crystal, space group, method, volume [Å³/atom]
CoNi3, "P63/mmc, hexagonal", EAM (force field), 11.0